Relaxed structures from a DFT study of the Zr adatom on Si-terminated C49 ZrSi2(130)

They can include metastable forms and reference structures, such as a clean host or a free molecule. Learned potentials proposed many of the starting structures, and made any amorphous part.

A slab (Si52Zr25), relaxed in r2SCAN with the first 36 atoms held:
77
Lattice="7.3328 -9.2654 0 7.3328 9.2654 0 0 0 24" pbc="T T F"
Si 4.583 -1.419 6.5
Si 8.249 -1.419 6.5
Si 11.916 -1.419 6.5
Si 8.249 7.846 6.5
Zr 8.249 -7.868 6.702
Zr 4.583 1.397 6.702
Zr 8.249 1.397 6.702
Zr 11.916 1.397 6.702
Si 4.583 -4.888 6.783
Si 8.249 -4.888 6.783
Si 4.583 4.377 6.783
Si 8.249 4.377 6.783
Si 6.416 -6.121 7.7
Si 2.75 3.145 7.7
Si 6.416 3.145 7.7
Si 10.083 3.145 7.7
Zr 2.75 -3.14 7.781
Zr 6.416 -3.14 7.781
Zr 10.083 -3.14 7.781
Zr 6.416 6.125 7.781
Si 2.75 -0.324 7.983
Si 6.416 -0.324 7.983
Si 10.083 -0.324 7.983
Si 13.749 -0.324 7.983
Si 0.917 0.782 9.458
Si 4.583 0.782 9.458
Si 8.249 0.782 9.458
Si 11.916 0.782 9.458
Zr 4.583 -5.667 9.661
Zr 8.249 -5.667 9.661
Si 4.583 -2.686 9.742
Si 8.249 -2.686 9.742
Si 11.916 -2.686 9.742
Zr 4.583 3.599 9.661
Zr 8.249 3.599 9.661
Si 8.249 6.579 9.742
Si 6.411 -3.906 10.66
Si 10.068 -3.901 10.655
Si 6.425 5.348 10.699
Si 10.08 5.363 10.659
Zr 2.747 -0.957 10.789
Zr 10.084 -0.958 10.806
Zr 6.428 -0.944 10.802
Zr 13.752 -0.947 10.788
Si 6.412 -7.423 10.931
Si 2.739 1.838 10.93
Si 10.103 1.835 10.933
Si 6.42 1.867 10.961
Si 4.541 2.914 12.264
Si 8.28 2.918 12.295
Si 11.943 2.968 12.316
Si 8.215 -6.354 12.393
Zr 4.571 -3.462 12.634
Zr 11.913 -3.463 12.6
Zr 8.221 -3.418 12.616
Zr 8.251 5.816 12.681
Si 11.916 -0.575 12.814
Si 0.926 -0.538 12.831
Si 4.591 -0.545 12.829
Si 8.268 -0.545 12.879
Zr 6.359 -8.005 13.597
Zr 2.778 1.269 13.643
Zr 6.427 1.324 13.617
Zr 10.138 1.295 13.607
Si 9.958 -5.251 13.709
Si 6.528 -5.212 13.785
Si 2.755 -1.613 13.831
Si 10.027 4.034 13.81
Si 6.413 -1.589 13.859
Si 10.088 -1.624 13.941
Si 6.428 7.707 13.902
Si 7.734 3.629 14.537
Si 5.01 3.461 14.556
Si 11.97 3.12 14.834
Si 6.294 5.602 14.977
Zr 11.01 -3.647 15.504
Si 3.006 3.027 15.818

A slab (Si52Zr25), relaxed in r2SCAN with the first 36 atoms held:
77
Lattice="7.3328 -9.2654 0 7.3328 9.2654 0 0 0 24" pbc="T T F"
Si 4.583 -1.419 6.5
Si 8.249 -1.419 6.5
Si 11.916 -1.419 6.5
Si 8.249 7.846 6.5
Zr 8.249 -7.868 6.702
Zr 4.583 1.397 6.702
Zr 8.249 1.397 6.702
Zr 11.916 1.397 6.702
Si 4.583 -4.888 6.783
Si 8.249 -4.888 6.783
Si 4.583 4.377 6.783
Si 8.249 4.377 6.783
Si 6.416 -6.121 7.7
Si 2.75 3.145 7.7
Si 6.416 3.145 7.7
Si 10.083 3.145 7.7
Zr 2.75 -3.14 7.781
Zr 6.416 -3.14 7.781
Zr 10.083 -3.14 7.781
Zr 6.416 6.125 7.781
Si 2.75 -0.324 7.983
Si 6.416 -0.324 7.983
Si 10.083 -0.324 7.983
Si 13.749 -0.324 7.983
Si 0.917 0.782 9.458
Si 4.583 0.782 9.458
Si 8.249 0.782 9.458
Si 11.916 0.782 9.458
Zr 4.583 -5.667 9.661
Zr 8.249 -5.667 9.661
Si 4.583 -2.686 9.742
Si 8.249 -2.686 9.742
Si 11.916 -2.686 9.742
Zr 4.583 3.599 9.661
Zr 8.249 3.599 9.661
Si 8.249 6.579 9.742
Si 6.43 5.35 10.62
Si 6.41 -3.905 10.657
Si 10.076 -3.918 10.695
Si 10.084 5.35 10.671
Zr 2.746 -0.951 10.774
Zr 6.42 -0.957 10.776
Zr 10.071 -0.949 10.786
Zr 13.746 -0.948 10.782
Si 6.409 -7.431 10.959
Si 2.768 1.858 10.959
Si 6.385 1.859 10.961
Si 10.04 1.856 10.982
Si 8.237 -6.372 12.239
Si 11.927 2.893 12.266
Si 4.533 3.001 12.364
Si 8.243 2.964 12.385
Zr 11.983 -3.372 12.515
Zr 8.222 -3.487 12.637
Zr 8.244 5.855 12.575
Zr 4.568 -3.473 12.658
Si 0.907 -0.529 12.833
Si 4.582 -0.541 12.781
Si 11.895 -0.549 12.846
Si 8.277 -0.626 12.871
Zr 6.408 -7.954 13.654
Zr 2.751 1.254 13.681
Zr 6.39 1.273 13.685
Zr 10.047 1.258 13.673
Si 6.408 -5.205 13.764
Si 10.123 -1.75 13.842
Si 2.76 -1.611 13.788
Si 6.386 -1.638 13.796
Si 6.428 4.137 13.796
Si 6.412 7.66 13.811
Si 9.594 4.1 14.142
Si 8.541 -5.844 14.525
Si 11.755 3.241 14.68
Zr 3.923 3.94 14.828
Si 8.339 2.428 15.404
Si 4.557 1.466 15.728
Si 6.221 3.107 15.971

A slab (Si52Zr25), relaxed in r2SCAN with the first 36 atoms held:
77
Lattice="7.3328 -9.2654 0 7.3328 9.2654 0 0 0 24" pbc="T T F"
Si 4.583 -1.419 6.5
Si 8.249 -1.419 6.5
Si 11.916 -1.419 6.5
Si 8.249 7.846 6.5
Zr 8.249 -7.868 6.702
Zr 4.583 1.397 6.702
Zr 8.249 1.397 6.702
Zr 11.916 1.397 6.702
Si 4.583 -4.888 6.783
Si 8.249 -4.888 6.783
Si 4.583 4.377 6.783
Si 8.249 4.377 6.783
Si 6.416 -6.121 7.7
Si 2.75 3.145 7.7
Si 6.416 3.145 7.7
Si 10.083 3.145 7.7
Zr 2.75 -3.14 7.781
Zr 6.416 -3.14 7.781
Zr 10.083 -3.14 7.781
Zr 6.416 6.125 7.781
Si 2.75 -0.324 7.983
Si 6.416 -0.324 7.983
Si 10.083 -0.324 7.983
Si 13.749 -0.324 7.983
Si 0.917 0.782 9.458
Si 4.583 0.782 9.458
Si 8.249 0.782 9.458
Si 11.916 0.782 9.458
Zr 4.583 -5.667 9.661
Zr 8.249 -5.667 9.661
Si 4.583 -2.686 9.742
Si 8.249 -2.686 9.742
Si 11.916 -2.686 9.742
Zr 4.583 3.599 9.661
Zr 8.249 3.599 9.661
Si 8.249 6.579 9.742
Si 10.07 -3.902 10.648
Si 6.411 -3.907 10.678
Si 6.423 5.353 10.699
Si 10.085 5.363 10.671
Zr 2.752 -0.951 10.799
Zr 10.082 -0.959 10.805
Zr 6.429 -0.949 10.809
Zr 13.757 -0.94 10.784
Si 6.422 -7.417 10.945
Si 2.744 1.849 10.942
Si 10.082 1.83 10.932
Si 6.422 1.859 10.958
Si 11.888 2.889 12.244
Si 4.587 2.898 12.252
Si 8.259 2.919 12.309
Si 8.205 -6.344 12.385
Zr 11.88 -3.483 12.595
Zr 8.251 -3.395 12.622
Zr 4.585 -3.514 12.695
Zr 8.246 5.838 12.659
Si 4.6 -0.576 12.841
Si 11.925 -0.568 12.786
Si 0.927 -0.535 12.84
Si 8.253 -0.545 12.911
Zr 6.352 -8 13.603
Zr 2.803 1.247 13.577
Zr 6.393 1.336 13.636
Zr 10.13 1.29 13.604
Si 9.911 -5.307 13.763
Si 2.757 -1.635 13.838
Si 9.909 4.035 13.824
Si 6.419 -1.61 13.899
Si 10.108 -1.615 13.91
Si 6.419 7.705 13.903
Si 6.691 -5.207 13.982
Si 7.597 3.723 14.509
Si 4.779 3.377 14.617
Si 11.946 3.207 14.67
Si 6.147 5.614 14.975
Si 8.328 -4.371 15.447
Zr 10.811 -3.637 15.507

A slab (Si52Zr25), relaxed in r2SCAN with the first 36 atoms held:
77
Lattice="7.3328 -9.2654 0 7.3328 9.2654 0 0 0 24" pbc="T T F"
Si 4.583 -1.419 6.5
Si 8.249 -1.419 6.5
Si 11.916 -1.419 6.5
Si 8.249 7.846 6.5
Zr 8.249 -7.868 6.702
Zr 4.583 1.397 6.702
Zr 8.249 1.397 6.702
Zr 11.916 1.397 6.702
Si 4.583 -4.888 6.783
Si 8.249 -4.888 6.783
Si 4.583 4.377 6.783
Si 8.249 4.377 6.783
Si 6.416 -6.121 7.7
Si 2.75 3.145 7.7
Si 6.416 3.145 7.7
Si 10.083 3.145 7.7
Zr 2.75 -3.14 7.781
Zr 6.416 -3.14 7.781
Zr 10.083 -3.14 7.781
Zr 6.416 6.125 7.781
Si 2.75 -0.324 7.983
Si 6.416 -0.324 7.983
Si 10.083 -0.324 7.983
Si 13.749 -0.324 7.983
Si 0.917 0.782 9.458
Si 4.583 0.782 9.458
Si 8.249 0.782 9.458
Si 11.916 0.782 9.458
Zr 4.583 -5.667 9.661
Zr 8.249 -5.667 9.661
Si 4.583 -2.686 9.742
Si 8.249 -2.686 9.742
Si 11.916 -2.686 9.742
Zr 4.583 3.599 9.661
Zr 8.249 3.599 9.661
Si 8.249 6.579 9.742
Si 10.072 -3.894 10.643
Si 6.41 -3.904 10.679
Si 6.426 5.346 10.7
Si 10.088 5.361 10.672
Zr 2.749 -0.956 10.797
Zr 10.081 -0.958 10.819
Zr 6.428 -0.946 10.824
Zr 13.751 -0.948 10.788
Si 6.407 -7.432 10.933
Si 2.741 1.829 10.924
Si 10.091 1.838 10.945
Si 6.445 1.856 10.953
Si 8.173 -6.351 12.313
Si 4.591 2.866 12.255
Si 8.278 2.931 12.326
Si 11.918 2.909 12.269
Zr 11.909 -3.45 12.591
Zr 8.232 -3.422 12.638
Zr 8.265 5.84 12.64
Zr 4.586 -3.486 12.7
Si 11.927 -0.579 12.845
Si 0.917 -0.549 12.842
Si 8.273 -0.556 12.929
Si 4.58 -0.532 12.85
Si 10.082 -5.28 13.417
Zr 6.41 -7.975 13.635
Zr 2.707 1.309 13.636
Zr 6.407 1.348 13.637
Zr 10.143 1.289 13.61
Si 2.758 -1.611 13.849
Si 6.632 -5.219 13.895
Si 6.398 -1.577 13.894
Si 9.896 4.042 13.86
Si 6.422 7.686 13.921
Si 10.112 -1.656 13.99
Si 7.537 3.786 14.515
Si 4.901 3.407 14.634
Si 11.924 3.201 14.711
Si 6.046 5.63 15.101
Si 8.625 -5.73 15.265
Zr 10.666 -3.862 15.482

A slab (Si52Zr25), relaxed in r2SCAN with the first 36 atoms held:
77
Lattice="7.3328 -9.2654 0 7.3328 9.2654 0 0 0 24" pbc="T T F"
Si 4.583 -1.419 6.5
Si 8.249 -1.419 6.5
Si 11.916 -1.419 6.5
Si 8.249 7.846 6.5
Zr 8.249 -7.868 6.702
Zr 4.583 1.397 6.702
Zr 8.249 1.397 6.702
Zr 11.916 1.397 6.702
Si 4.583 -4.888 6.783
Si 8.249 -4.888 6.783
Si 4.583 4.377 6.783
Si 8.249 4.377 6.783
Si 6.416 -6.121 7.7
Si 2.75 3.145 7.7
Si 6.416 3.145 7.7
Si 10.083 3.145 7.7
Zr 2.75 -3.14 7.781
Zr 6.416 -3.14 7.781
Zr 10.083 -3.14 7.781
Zr 6.416 6.125 7.781
Si 2.75 -0.324 7.983
Si 6.416 -0.324 7.983
Si 10.083 -0.324 7.983
Si 13.749 -0.324 7.983
Si 0.917 0.782 9.458
Si 4.583 0.782 9.458
Si 8.249 0.782 9.458
Si 11.916 0.782 9.458
Zr 4.583 -5.667 9.661
Zr 8.249 -5.667 9.661
Si 4.583 -2.686 9.742
Si 8.249 -2.686 9.742
Si 11.916 -2.686 9.742
Zr 4.583 3.599 9.661
Zr 8.249 3.599 9.661
Si 8.249 6.579 9.742
Si 6.406 -3.903 10.628
Si 10.092 -3.903 10.628
Si 6.42 5.358 10.649
Si 10.079 5.358 10.649
Zr 2.759 -0.952 10.785
Zr 13.74 -0.952 10.785
Zr 6.419 -0.948 10.802
Zr 10.079 -0.948 10.801
Si 6.416 -7.431 10.923
Si 2.75 1.834 10.924
Si 6.411 1.849 10.943
Si 10.087 1.849 10.943
Si 8.249 2.999 12.306
Si 8.25 -6.306 12.376
Si 4.59 2.955 12.415
Si 11.908 2.954 12.413
Zr 4.556 -3.425 12.563
Zr 8.249 -3.439 12.561
Zr 11.943 -3.425 12.563
Zr 8.249 5.811 12.614
Si 8.25 -0.553 12.804
Si 0.917 -0.522 12.775
Si 4.619 -0.578 12.909
Si 11.879 -0.578 12.907
Zr 6.482 1.286 13.614
Zr 10.018 1.286 13.614
Zr 6.419 -7.992 13.663
Si 6.445 -5.172 13.661
Si 10.053 -5.169 13.665
Zr 2.745 1.275 13.665
Si 2.725 -1.6 13.814
Si 6.311 4.076 13.774
Si 10.187 4.076 13.772
Si 6.44 7.665 13.813
Si 6.482 -1.656 13.929
Si 10.018 -1.657 13.927
Si 8.25 3.154 14.768
Si 8.246 -6.934 15.385
Zr 8.24 -4.189 15.598
Si 6.199 -5.982 15.844
Si 2.955 3.29 15.849

A slab (Si52Zr25), relaxed in r2SCAN with the first 36 atoms held:
77
Lattice="7.3328 -9.2654 0 7.3328 9.2654 0 0 0 24" pbc="T T F"
Si 4.583 -1.419 6.5
Si 8.249 -1.419 6.5
Si 11.916 -1.419 6.5
Si 8.249 7.846 6.5
Zr 8.249 -7.868 6.702
Zr 4.583 1.397 6.702
Zr 8.249 1.397 6.702
Zr 11.916 1.397 6.702
Si 4.583 -4.888 6.783
Si 8.249 -4.888 6.783
Si 4.583 4.377 6.783
Si 8.249 4.377 6.783
Si 6.416 -6.121 7.7
Si 2.75 3.145 7.7
Si 6.416 3.145 7.7
Si 10.083 3.145 7.7
Zr 2.75 -3.14 7.781
Zr 6.416 -3.14 7.781
Zr 10.083 -3.14 7.781
Zr 6.416 6.125 7.781
Si 2.75 -0.324 7.983
Si 6.416 -0.324 7.983
Si 10.083 -0.324 7.983
Si 13.749 -0.324 7.983
Si 0.917 0.782 9.458
Si 4.583 0.782 9.458
Si 8.249 0.782 9.458
Si 11.916 0.782 9.458
Zr 4.583 -5.667 9.661
Zr 8.249 -5.667 9.661
Si 4.583 -2.686 9.742
Si 8.249 -2.686 9.742
Si 11.916 -2.686 9.742
Zr 4.583 3.599 9.661
Zr 8.249 3.599 9.661
Si 8.249 6.579 9.742
Si 6.414 -3.898 10.672
Si 10.084 -3.898 10.671
Si 6.416 5.352 10.693
Si 10.083 5.353 10.692
Zr 2.758 -0.959 10.8
Zr 13.741 -0.959 10.799
Zr 6.41 -0.944 10.789
Zr 10.088 -0.944 10.789
Si 6.422 -7.436 10.944
Si 2.744 1.83 10.943
Si 6.408 1.86 10.906
Si 10.091 1.86 10.906
Si 8.249 -6.352 12.317
Si 4.542 2.908 12.264
Si 8.249 2.908 12.305
Si 11.956 2.908 12.264
Zr 8.249 -3.43 12.644
Zr 8.25 5.803 12.649
Zr 4.582 -3.474 12.662
Si 8.249 -0.559 12.729
Zr 4.583 5.792 12.662
Si 4.571 -0.578 12.829
Si 11.928 -0.579 12.828
Si 0.917 -0.577 12.858
Zr 6.421 -7.982 13.636
Zr 2.744 1.284 13.636
Zr 6.399 1.26 13.581
Zr 10.101 1.26 13.581
Si 6.438 -5.194 13.762
Si 10.061 -5.194 13.763
Si 2.758 -1.645 13.843
Si 6.408 7.62 13.843
Si 6.409 -1.629 13.921
Si 10.089 -1.629 13.921
Si 6.905 3.935 14.16
Si 9.601 3.935 14.152
Si 4.703 3.191 14.693
Si 11.799 3.188 14.695
Si 8.25 -6.201 14.948
Zr 8.25 -0.414 15.431
Si 8.25 2.213 15.496

A slab (Si52Zr25), relaxed in r2SCAN with the first 36 atoms held:
77
Lattice="7.3328 -9.2654 0 7.3328 9.2654 0 0 0 24" pbc="T T F"
Si 4.583 -1.419 6.5
Si 8.249 -1.419 6.5
Si 11.916 -1.419 6.5
Si 8.249 7.846 6.5
Zr 8.249 -7.868 6.702
Zr 4.583 1.397 6.702
Zr 8.249 1.397 6.702
Zr 11.916 1.397 6.702
Si 4.583 -4.888 6.783
Si 8.249 -4.888 6.783
Si 4.583 4.377 6.783
Si 8.249 4.377 6.783
Si 6.416 -6.121 7.7
Si 2.75 3.145 7.7
Si 6.416 3.145 7.7
Si 10.083 3.145 7.7
Zr 2.75 -3.14 7.781
Zr 6.416 -3.14 7.781
Zr 10.083 -3.14 7.781
Zr 6.416 6.125 7.781
Si 2.75 -0.324 7.983
Si 6.416 -0.324 7.983
Si 10.083 -0.324 7.983
Si 13.749 -0.324 7.983
Si 0.917 0.782 9.458
Si 4.583 0.782 9.458
Si 8.249 0.782 9.458
Si 11.916 0.782 9.458
Zr 4.583 -5.667 9.661
Zr 8.249 -5.667 9.661
Si 4.583 -2.686 9.742
Si 8.249 -2.686 9.742
Si 11.916 -2.686 9.742
Zr 4.583 3.599 9.661
Zr 8.249 3.599 9.661
Si 8.249 6.579 9.742
Si 6.407 -3.918 10.699
Si 10.097 -3.901 10.655
Si 6.421 5.36 10.66
Si 10.086 5.363 10.659
Zr 2.752 -0.957 10.788
Zr 10.081 -0.958 10.806
Zr 6.413 -0.947 10.788
Zr 13.737 -0.944 10.802
Si 2.76 1.838 10.93
Si 6.421 1.842 10.931
Si 10.062 1.835 10.933
Si 6.412 -7.398 10.961
Si 8.291 -6.352 12.264
Si 11.885 2.918 12.295
Si 8.223 2.968 12.316
Si 4.617 2.912 12.392
Zr 8.253 -3.463 12.6
Zr 11.944 -3.417 12.616
Zr 8.262 5.804 12.635
Zr 4.581 -3.449 12.681
Si 8.249 -0.576 12.814
Si 0.909 -0.544 12.829
Si 4.574 -0.538 12.831
Si 11.897 -0.546 12.879
Zr 6.405 -7.942 13.617
Zr 2.722 1.27 13.643
Zr 6.473 1.26 13.597
Zr 10.027 1.294 13.607
Si 10.208 -5.251 13.71
Si 2.744 -1.613 13.831
Si 10.138 4.034 13.811
Si 6.304 4.053 13.785
Si 6.404 -1.558 13.902
Si 10.076 -1.624 13.942
Si 6.42 7.677 13.858
Si 5.099 -5.636 14.537
Si 7.823 -5.804 14.556
Si 8.195 3.12 14.835
Si 6.54 -3.663 14.977
Zr 9.155 -3.647 15.505
Si 2.493 3.027 15.819

A slab (Si52Zr25), relaxed in r2SCAN with the first 36 atoms held:
77
Lattice="7.3328 -9.2654 0 7.3328 9.2654 0 0 0 24" pbc="T T F"
Si 4.583 -1.419 6.5
Si 8.249 -1.419 6.5
Si 11.916 -1.419 6.5
Si 8.249 7.846 6.5
Zr 8.249 -7.868 6.702
Zr 4.583 1.397 6.702
Zr 8.249 1.397 6.702
Zr 11.916 1.397 6.702
Si 4.583 -4.888 6.783
Si 8.249 -4.888 6.783
Si 4.583 4.377 6.783
Si 8.249 4.377 6.783
Si 6.416 -6.121 7.7
Si 2.75 3.145 7.7
Si 6.416 3.145 7.7
Si 10.083 3.145 7.7
Zr 2.75 -3.14 7.781
Zr 6.416 -3.14 7.781
Zr 10.083 -3.14 7.781
Zr 6.416 6.125 7.781
Si 2.75 -0.324 7.983
Si 6.416 -0.324 7.983
Si 10.083 -0.324 7.983
Si 13.749 -0.324 7.983
Si 0.917 0.782 9.458
Si 4.583 0.782 9.458
Si 8.249 0.782 9.458
Si 11.916 0.782 9.458
Zr 4.583 -5.667 9.661
Zr 8.249 -5.667 9.661
Si 4.583 -2.686 9.742
Si 8.249 -2.686 9.742
Si 11.916 -2.686 9.742
Zr 4.583 3.599 9.661
Zr 8.249 3.599 9.661
Si 8.249 6.579 9.742
Si 10.091 -3.892 10.637
Si 6.405 -3.913 10.677
Si 6.422 5.36 10.654
Si 10.09 5.368 10.668
Zr 10.084 -0.951 10.828
Zr 13.736 -0.952 10.819
Zr 2.746 -0.949 10.79
Zr 6.415 -0.947 10.806
Si 2.744 1.832 10.903
Si 6.446 1.824 10.923
Si 6.398 -7.419 10.952
Si 10.068 1.838 10.964
Si 8.15 -6.348 12.303
Si 4.652 2.907 12.295
Si 8.251 2.921 12.323
Si 11.867 2.892 12.27
Zr 8.243 -3.386 12.564
Zr 4.624 5.833 12.614
Zr 8.244 5.832 12.633
Zr 4.592 -3.46 12.668
Si 0.918 -0.521 12.821
Si 4.569 -0.515 12.833
Si 8.269 -0.563 12.899
Si 11.869 -0.6 12.954
Si 10.078 -5.265 13.239
Zr 6.433 -7.958 13.702
Zr 6.395 1.316 13.66
Zr 10.069 1.299 13.663
Zr 2.726 1.36 13.691
Si 2.746 -1.583 13.839
Si 6.354 4.066 13.797
Si 10.057 4.09 13.77
Si 6.385 -1.594 13.856
Si 6.448 7.68 13.88
Si 10.025 -1.744 14.026
Si 7.023 -5.146 14.181
Si 4.779 -5.929 14.646
Si 8.227 3.092 14.908
Si 4.358 3.363 15.019
Zr 9.508 -4.485 15.547
Si 8.133 -6.728 15.575

A slab (Si52Zr25), relaxed in r2SCAN with the first 36 atoms held:
77
Lattice="7.3328 -9.2654 0 7.3328 9.2654 0 0 0 24" pbc="T T F"
Si 4.583 -1.419 6.5
Si 8.249 -1.419 6.5
Si 11.916 -1.419 6.5
Si 8.249 7.846 6.5
Zr 8.249 -7.868 6.702
Zr 4.583 1.397 6.702
Zr 8.249 1.397 6.702
Zr 11.916 1.397 6.702
Si 4.583 -4.888 6.783
Si 8.249 -4.888 6.783
Si 4.583 4.377 6.783
Si 8.249 4.377 6.783
Si 6.416 -6.121 7.7
Si 2.75 3.145 7.7
Si 6.416 3.145 7.7
Si 10.083 3.145 7.7
Zr 2.75 -3.14 7.781
Zr 6.416 -3.14 7.781
Zr 10.083 -3.14 7.781
Zr 6.416 6.125 7.781
Si 2.75 -0.324 7.983
Si 6.416 -0.324 7.983
Si 10.083 -0.324 7.983
Si 13.749 -0.324 7.983
Si 0.917 0.782 9.458
Si 4.583 0.782 9.458
Si 8.249 0.782 9.458
Si 11.916 0.782 9.458
Zr 4.583 -5.667 9.661
Zr 8.249 -5.667 9.661
Si 4.583 -2.686 9.742
Si 8.249 -2.686 9.742
Si 11.916 -2.686 9.742
Zr 4.583 3.599 9.661
Zr 8.249 3.599 9.661
Si 8.249 6.579 9.742
Si 6.387 -3.916 10.632
Si 10.112 -3.917 10.632
Si 6.411 5.365 10.662
Si 10.087 5.365 10.662
Zr 6.413 -0.956 10.821
Zr 10.086 -0.956 10.821
Zr 2.761 -0.948 10.817
Zr 13.738 -0.948 10.818
Si 6.428 -7.41 10.966
Si 6.422 1.831 10.95
Si 10.076 1.831 10.95
Si 2.738 1.855 10.966
Si 8.249 -6.29 12.306
Si 4.625 2.879 12.269
Si 8.249 2.916 12.325
Si 11.874 2.879 12.27
Zr 8.249 -3.366 12.445
Zr 8.249 5.839 12.62
Zr 4.585 -3.483 12.661
Zr 4.581 5.783 12.661
Si 0.917 -0.522 12.843
Si 4.596 -0.59 12.91
Si 11.902 -0.59 12.91
Si 8.249 -0.547 12.863
Zr 6.419 1.288 13.648
Zr 10.079 1.288 13.648
Zr 6.445 -7.938 13.668
Zr 2.721 1.327 13.668
Si 6.467 4.079 13.769
Si 10.031 4.079 13.769
Si 6.758 -5.158 13.939
Si 9.739 -5.159 13.941
Si 2.728 -1.607 13.878
Si 6.438 7.658 13.878
Si 6.452 -1.643 13.973
Si 10.047 -1.643 13.974
Si 4.489 3.234 14.712
Si 12.009 3.233 14.713
Si 8.249 3.038 14.977
Zr 8.247 -3.37 15.333
Si 8.246 -6.117 15.608

A slab (Si52Zr25), relaxed in r2SCAN with the first 36 atoms held:
77
Lattice="7.3328 -9.2654 0 7.3328 9.2654 0 0 0 24" pbc="T T F"
Si 4.583 -1.419 6.5
Si 8.249 -1.419 6.5
Si 11.916 -1.419 6.5
Si 8.249 7.846 6.5
Zr 8.249 -7.868 6.702
Zr 4.583 1.397 6.702
Zr 8.249 1.397 6.702
Zr 11.916 1.397 6.702
Si 4.583 -4.888 6.783
Si 8.249 -4.888 6.783
Si 4.583 4.377 6.783
Si 8.249 4.377 6.783
Si 6.416 -6.121 7.7
Si 2.75 3.145 7.7
Si 6.416 3.145 7.7
Si 10.083 3.145 7.7
Zr 2.75 -3.14 7.781
Zr 6.416 -3.14 7.781
Zr 10.083 -3.14 7.781
Zr 6.416 6.125 7.781
Si 2.75 -0.324 7.983
Si 6.416 -0.324 7.983
Si 10.083 -0.324 7.983
Si 13.749 -0.324 7.983
Si 0.917 0.782 9.458
Si 4.583 0.782 9.458
Si 8.249 0.782 9.458
Si 11.916 0.782 9.458
Zr 4.583 -5.667 9.661
Zr 8.249 -5.667 9.661
Si 4.583 -2.686 9.742
Si 8.249 -2.686 9.742
Si 11.916 -2.686 9.742
Zr 4.583 3.599 9.661
Zr 8.249 3.599 9.661
Si 8.249 6.579 9.742
Si 10.083 -3.903 10.632
Si 6.415 -3.915 10.675
Si 6.413 5.352 10.687
Si 10.084 5.362 10.669
Zr 2.751 -0.965 10.77
Zr 6.422 -0.961 10.785
Zr 13.747 -0.954 10.786
Zr 10.077 -0.948 10.788
Si 2.741 1.842 10.901
Si 6.443 -7.409 10.978
Si 6.392 1.848 10.97
Si 10.078 1.825 10.959
Si 4.597 2.948 12.335
Si 8.262 2.884 12.266
Si 11.893 2.868 12.267
Si 8.268 -6.318 12.405
Zr 8.263 -3.387 12.596
Zr 11.89 -3.423 12.585
Zr 4.615 -3.515 12.669
Zr 8.239 5.779 12.655
Si 0.914 -0.605 12.832
Si 4.591 -0.617 12.805
Si 11.913 -0.542 12.83
Si 8.237 -0.535 12.867
Zr 6.447 -8.002 13.648
Zr 2.766 1.196 13.564
Zr 6.333 1.292 13.676
Zr 10.07 1.292 13.654
Si 10.068 4.055 13.73
Si 10.091 -5.238 13.818
Si 2.756 -1.673 13.812
Si 6.412 7.64 13.838
Si 6.411 -1.626 13.874
Si 10.072 -1.628 13.854
Si 6.902 -5.251 14.151
Si 5.806 4.036 14.179
Si 8.046 3.262 14.646
Si 12.061 3.204 14.684
Si 8.582 -4.025 15.324
Si 4.19 2.645 15.422
Zr 8.915 -6.504 15.872

A slab (Si52Zr25), relaxed in r2SCAN with the first 36 atoms held:
77
Lattice="7.3328 -9.2654 0 7.3328 9.2654 0 0 0 24" pbc="T T F"
Si 4.583 -1.419 6.5
Si 8.249 -1.419 6.5
Si 11.916 -1.419 6.5
Si 8.249 7.846 6.5
Zr 8.249 -7.868 6.702
Zr 4.583 1.397 6.702
Zr 8.249 1.397 6.702
Zr 11.916 1.397 6.702
Si 4.583 -4.888 6.783
Si 8.249 -4.888 6.783
Si 4.583 4.377 6.783
Si 8.249 4.377 6.783
Si 6.416 -6.121 7.7
Si 2.75 3.145 7.7
Si 6.416 3.145 7.7
Si 10.083 3.145 7.7
Zr 2.75 -3.14 7.781
Zr 6.416 -3.14 7.781
Zr 10.083 -3.14 7.781
Zr 6.416 6.125 7.781
Si 2.75 -0.324 7.983
Si 6.416 -0.324 7.983
Si 10.083 -0.324 7.983
Si 13.749 -0.324 7.983
Si 0.917 0.782 9.458
Si 4.583 0.782 9.458
Si 8.249 0.782 9.458
Si 11.916 0.782 9.458
Zr 4.583 -5.667 9.661
Zr 8.249 -5.667 9.661
Si 4.583 -2.686 9.742
Si 8.249 -2.686 9.742
Si 11.916 -2.686 9.742
Zr 4.583 3.599 9.661
Zr 8.249 3.599 9.661
Si 8.249 6.579 9.742
Si 10.085 -3.896 10.632
Si 6.409 -3.913 10.666
Si 10.083 5.345 10.673
Si 6.423 5.362 10.677
Zr 2.754 -0.975 10.785
Zr 6.421 -0.954 10.802
Zr 10.082 -0.946 10.805
Zr 13.748 -0.941 10.793
Si 6.402 -7.409 10.943
Si 2.744 1.827 10.903
Si 10.089 1.851 10.923
Si 6.437 1.847 10.954
Si 8.189 -6.305 12.344
Si 4.606 2.953 12.331
Si 8.258 3.007 12.489
Si 11.915 3.017 12.483
Zr 4.569 -3.47 12.601
Zr 8.275 -3.423 12.55
Zr 11.893 -3.433 12.578
Zr 8.268 5.81 12.61
Si 11.931 -0.548 12.843
Si 4.643 -0.656 12.913
Si 0.895 -0.613 12.859
Si 8.226 -0.565 12.888
Si 10.046 -5.322 13.5
Zr 6.486 -7.997 13.616
Zr 2.767 1.205 13.594
Zr 10.088 1.269 13.566
Zr 6.304 1.294 13.655
Si 2.745 -1.658 13.817
Si 6.4 4.012 13.788
Si 6.456 -5.264 13.859
Si 10.093 -1.597 13.941
Si 10.094 3.942 13.854
Si 6.388 7.663 13.943
Si 6.487 -1.691 14.014
Si 7.447 -3.625 15.228
Si 4.344 2.932 15.183
Si 5.699 5.737 15.2
Si 9.306 -6.339 15.561
Zr 10.272 -3.815 15.551
